First-principles data

We ran HSE06 on HInKSb in R3m and found that its formation energy is -0.33 eV atom⁻¹.
We ran PBEsol on the neutral V_Pt defect (site 1 of 5) in PdPt14W in P4/mmm (periodic cell with 32 atoms) and found that its density of states N(E) averaged over approximately EF ± 0.4 eV is 1.202 states/eV per atom.
When the neutral V_Rb defect in RbCuCl3 (rubidium copper trichloride) in I4/mmm (periodic cell with 40 atoms) is calculated with r2SCAN+D4 (remark: doubtful), the maximum spin magnetic moment on a single atom is 0.280 μB.
We ran AM05 on the neutral Ni_Al defect (next to 10 Al and 2 Ni) in NiAl3 (nickel trialuminide) in Pmmm (32-site supercell, μ_Ni at the Ni-rich limit) (remark: doubtful: it includes the strain energy of another functional's geometry) and found that its formation energy E_f is -1.60 eV.